Simulation summary

ZrNb2MoN4 in P2/m, on the lattice of TiNb2MoN4; DFT-PBEsol; mean nearest-neighbor separation 2.156 Å; mean distance d_avg of the 6 nearest atoms from the Zr site 2.226 Å
In3Li5O4 in C2/m; MACE-MPA-0 (machine-learned potential) (remark: doubtful: it relaxed to a cell whose proportions differ from the given one's by over 8%); lowest optical-branch frequency at the BZ center (negative for an imaginary mode) -178.9 1/cm